[HSE06 on r2SCAN+rVV10 geometries] polar orthorhombic (Pca21) Hf0.5Zr0.5O2 with Y on 6.25% of the cation sites and H on 3.12% of the anion sites, stress-free, one Hf15Zr15Y2O62H2 SQS, homogeneous ferroelectric reversal along the tetragonal-mediated path (remark: not checked against measurements): polarisation switching barrier = 55.2 meV per formula unit
[HSE06 on r2SCAN geometries] low-density a-InGaZnO4 model with ρ = 4.75 g·cm⁻³, O atom (bonded to 2 In, 1 Ga and 1 Zn; 2.59 Å from the defect) at an O vacancy with one H 4.1 Å away (charge +1; as H on metal; the missing O was bonded to 2 Ga and 1 Zn; the metals nearest to the vacant site are Zn at 2.0 Å, Ga at 2.5 Å, Ga at 3.3 Å, In at 3.6 Å and In at 3.7 Å) (remark: such values missed their lab check; a learned potential made the glass; includes a lasting rearrangement of the glass): ¹⁷O C_Q = 4.71 MHz
[r2SCAN+rVV10] clean (0001) surface of ruthenium, band of the umbrella of CH3 bonded to C (2 modes per cell) at the reacting site after the step ZnEt2 → ZnEt* + Et*, computational cell 1.0 nm² in area (remark: such values missed their lab check in r2SCAN+rVV10; the product may have lower forms): lower end of the band's harmonic frequency range = 1374 cm-1, harmonic vibrational frequency of the band's highest mode = 1392 cm-1
[HSE06 ΔSCF on r2SCAN+rVV10 geometries] amorphous HfO2 with 6.7 OH per nm², surface Hf atom (bonded to 6 O and H, and to Si of the adsorbate; 1.6 Å below the adsorbate-free surface's top heavy atom) beside intact adsorbed SiH2, coverage 0.84 per nm² (remark: its lab check passed, but had no case like this; one small patch, and a learned potential made the glass; at best metastable, as a reacted form is lower; a bond of the surface opens; less sure for a transition metal in a compound): hafnium 4f7/2 core-electron binding energy shift (ΔCEBE) from the same level in the substrate = -0.49 eV